Calculated properties

inverse perovskite InTi3N, -0.8% uniaxial deformation along [001] by WC -> volume 14 Å3/atom